Q: What does r2SCAN+DMFT at 600 K with a fixed double counting, paramagnetic give for CaYCo2C2 (P-4m2) (double counting: fixed, bands: r2scan, kelvin: 600)?
A: The paramagnet's gap by DMFT is 0.0 eV, the paramagnet's largest lasting local moment along one axis by DMFT is 0.66 μB and the largest instantaneous local moment along one axis by DMFT is 1.49 μB.

Q: What does r2SCAN+DMFT at 600 K give for MnFe₄N₅ (I-4m2)?
A: The magnetic ions' share of the states at the poorer edge of the gap by DMFT, taken as 0 if there is no gap or a wide band sets it is 0.00 %.

Q: What does DFT (r2SCAN) give for Ir2MnSn (P4/mmm)?
A: The net moment is 0.00 μB/atom.

Task: estimate the DFT (r2SCAN) result for MgNiAl2O6 (R-3).
Answer: energy of formation -2.45 eV/atom

Task: estimate the r2SCANh result for Fe4Mo2O9 (P-1).
Answer: energy of formation -1.82 eV/atom

Task: estimate the AMSET (on r2SCAN's bands) result for CdZn₄Te₅ (P2₁).
Answer: mobility of electrons in the cell 635.2 cm²/(V s) and mobility of holes in the cell 62.4 cm²/(V s)

Q: What does DFT (r2SCAN) give for SrSc₂IrO₆ (P2₁/c)?
A: The density is 6.12 g/cm³, the energy above competing phases is 72 meV/atom and the cohesive energy is 6.21 eV/atom.

Q: What does DFT (r2SCAN) give for Co₂Pd₅PbSeS (I4mm)?
A: The density is 10.32 g/cm³, the energy above competing phases is 154 meV/atom, the cohesive energy is 3.98 eV/atom and the states at Fermi level is 0.41 per eV per atom.

Task: estimate the DFT (r2SCAN) result for Mn3Co2Ge5 (Cmmm).
Answer: volume 14.7 Å³/atom

Task: estimate the derived from G0W0 from HSE06 result for Rb₃S₂F (P6₃/m).
Answer: widening of HSE06's gap by G0W0 1.73 eV

Q: What does r2SCAN+rVV10 give for GeSi2Se6 (C2/c)?
A: The volume is 26.7 Å³/atom.

Task: estimate the r2SCAN+rVV10 result for Ti2Ni3Bi3 (C2/m).
Answer: volume 19.5 Å³/atom

Q: What does DFT (r2SCAN) give for the (201) surface of Zr4V3CrAs4 (Pm)?
A: The surface energy is 1.95 J/m2.

Q: What does r2SCAN+U give for Ca2Fe2O5 (Pnma)?
A: The calculated least direct gap is 2.32 eV.

Task: estimate the r2SCAN+rVV10 result for Mg2WSe4 (P3m1).
Answer: energy of formation -0.74 eV/atom

Task: estimate the DFT (r2SCAN) result for Mg₂NbN₃ (Cmc2₁).
Answer: shear modulus 52 GPa and Young's modulus 137 GPa

Q: What does DFT (r2SCAN) give for the (0001) surface plane of BaIn₂Pb₂Sb₂ (R-3m)?
A: The surface energy is 0.46 J/m2.

Q: What does DFT (r2SCAN) give for ZrTiMn2Ge2 (Pmc21)?
A: The shear modulus is 82 GPa and the Young's modulus is 199 GPa.

Task: estimate the DFT (r2SCAN) result for SmAgUO₅ (P2₁2₁2₁) (remark: 4f moments left out).
Answer: net moment 0.00 μB/atom

Task: estimate the DFT (r2SCAN) result for PdAgGa₂ (P2₁/m).
Answer: net moment 0.00 μB/atom

Q: What does r2SCAN+rVV10 give for TiOF₂ (Imma)?
A: The net moment is 0.00 μB/atom.

Task: estimate the hybrid DFT (HSE06) result for Tb2Mn2O5 (Cm) (remark: 4f levels left out).
Answer: calculated band gap 2.92 eV

Q: What does r2SCAN+rVV10 give for ZnCr2ZrSe6 (Imma)?
A: The density is 5.48 g/cm³, the energy above competing phases is 33 meV/atom and the cohesive energy is 4.18 eV/atom.

Task: estimate the r2SCAN+rVV10 result for Al₂SnO₅ (P2/m).
Answer: volume 10.9 Å³/atom

Q: What does DFT (r2SCAN) give for K2NiO3 (C2/c)?
A: The shear modulus is 25 GPa and the Young's modulus is 65 GPa.

Q: What does DFT (r2SCAN) give for Ta7Ir6Cu (P4/mmm)?
A: The net moment is 0.00 μB/atom.

Task: estimate the HSE06, with r2SCAN's spin-orbit correction result for Li₂InAlTe₄ (I-4) (light: 450, lifetime: 1, gap: HSE06, bands: semilocal).
Answer: calculated band gap in the cell 2.35 eV

Q: What does DFT (r2SCAN) give for Ti₄CoIr (P4/mmm) (remark: the magnetic order is undecided)?
A: The largest atomic moment is 1.25 μB, the magnetisation is 0.00 T, the size of the spin polarisation at Fermi level is 0.00 % and the lead of parallel spins over the best other order is 0.0 meV per magnetic atom.

Task: estimate the DFT (r2SCAN) result for V₃Fe₃Sn₄ (P-1).
Answer: largest atomic moment 2.75 μB, magnetisation 0.00 T and size of the spin polarisation at Fermi level 0.00 %

Task: estimate the the RPA on the spins' coupling (on r2SCAN+U's orbitals) result for Rb₂SrMn₄P₄ (I4/mmm).
Answer: lead of parallel spins by the RPA -475 meV per magnetic atom

Task: estimate the DFT (r2SCAN) result for Ca₅GeP₂ (I-4m2).
Answer: calculated band gap 1.09 eV

Q: What does r2SCAN+U give for Ni₂In₂O₅ (P-1)?
A: The net moment is 0.00 μB/atom.